- a-Ga-Zn-O (cation ratio Ga:Zn = 1:5), Ga atom (bonded to 4 O at 1.79 to 1.90 Å), defect-free, quenched sample 4: LAK on r2SCAN geometries (remark: such values missed their lab check; a learned potential made the glass) quadrupole coupling C_Q of ⁷¹Ga -19.5 MHz
- a-Ga-Zn-O (cation ratio Ga:Zn = 5:1), Ga atom (bonded to 5 O; 3.26 Å from the defect) at interstitial H (charge +1; as a hydroxyl; nearest metals Ga at 2.5 Å, Ga at 2.6 Å, Ga at 2.6 Å, Ga at 2.7 Å and Ga at 3.3 Å): r2SCAN (remark: such values missed their lab check; a learned potential made the glass; includes a lasting rearrangement of the glass) quadrupole coupling C_Q of ⁷¹Ga -16.1 MHz, field-gradient asymmetry η 0.56